Calculated properties

At the r2SCAN+SOC level, a (11-20) slab of rhombohedral Ba4CaTe5 in #166 (9.6 Å film) (remark: doubtful: it includes the strain energy of another functional's geometry) shows a surface energy of 0.54 J/m2.

According to HSEsol, the (101) surface of Ca5Ag4Zn in P4/mmm (3.6 Å film) (remark: doubtful: it includes the strain energy of another functional's geometry) has a surface energy of 0.80 J/m2.

According to PET-OMAD-S (machine-learned potential), a (110) slab of rocksalt GaN in #225 (4.5 Å film) has a surface energy of 2.08 J/m2.

According to PBEsol, the (010) surface of Ge3C in Imm2 (11.8 Å film) has a surface energy of 0.14 J/m2.

According to r2SCAN, a (100) slab of tetragonal BeCN2 in #119 (5.9 Å film) has a surface energy of 0.51 J/m2.

At the PBEsol level, a (11-20) slab of rhombohedral Ru2RhCoAl4 in #160 (8.3 Å film) shows a surface energy of 2.53 J/m2.

At the PET-MAD-S 1.6 (machine-learned potential) level, a (11-20) slab of rhombohedral BaTiF6 in #166 (14.8 Å film) shows a surface energy of 0.28 J/m2.

At the r2SCAN level, the (010) surface of Ca2C2At in C2/c (4.2 Å film) shows a surface energy of 0.58 J/m2.

According to HSE06, a (100) slab of tetragonal SrCuMnGe2 in #119 (4.2 Å film) (remark: doubtful: it includes the strain energy of another functional's geometry) has a surface energy of 0.98 J/m2.

At the PBEsol level, the (0001) surface of MgNi3 in P63/mmc (8.2 Å film) shows a surface energy of 1.82 J/m2.

According to PBEsol, a (110) slab of cubic RhCoZnAl in #216 (6.2 Å film) has a surface energy of 2.21 J/m2.

According to optB88-vdW, a (110) slab of tetragonal Ca2YAg in #99 (10.3 Å film) (remark: doubtful: it includes the strain energy of another functional's geometry) has a surface energy of 0.70 J/m2.

According to LDA, a (100) slab of monoclinic Au3Ag4Sn2 in #12 (8.9 Å film) (remark: doubtful: it includes the strain energy of another functional's geometry) has a surface energy of 1.08 J/m2.

At the vdW-DF3-opt2 level, a (110) slab of tetragonal SrCa2Zn3 in #123 (5.2 Å film) (remark: doubtful: it includes the strain energy of another functional's geometry) shows a surface energy of 0.69 J/m2.

At the PBEsol level, the (010) surface of TaAs2 in C2/m (10.1 Å film) shows a surface energy of 1.87 J/m2.

At the PBEsol level, a (110) slab of monoclinic Nb4W3Mo4 in #12 (8.9 Å film) shows a surface energy of 3.17 J/m2.

According to MACE-MPA-0 (machine-learned potential), a (11-20) slab of rhombohedral V2RhC in #160 (7.1 Å film) has a surface energy of 2.83 J/m2.

According to HSEsol, a (100) slab of tetragonal Pd4Ag3Ga in #139 (4.2 Å film) (remark: doubtful: it includes the strain energy of another functional's geometry) has a surface energy of 1.25 J/m2.

At the PBEsol level, a (11-20) slab of hexagonal Sc4ZnC2Bi in #187 (5.0 Å film) shows a surface energy of 1.54 J/m2.

According to WC, a (0001) slab of rhombohedral Fe2Co3 in #166 (4.0 Å film) (remark: doubtful: it includes the strain energy of another functional's geometry) has a surface energy of 2.99 J/m2.

According to PBEsol, a (001) slab of tetragonal Pb8Te in #139 (5.0 Å film) has a surface energy of 0.29 J/m2.

At the PBEsol level, a (110) slab of tetragonal YSc4 in #87 (20.7 Å film) shows a surface energy of 1.36 J/m2.

At the LDA level, the (110) surface of MgAl2GeO6 in C2/c (12.5 Å film) (remark: doubtful: it includes the strain energy of another functional's geometry) shows a surface energy of 1.15 J/m2.

At the r2SCAN level, a (001) slab of orthorhombic MoPt2 in #71 (8.3 Å film) shows a surface energy of 2.44 J/m2.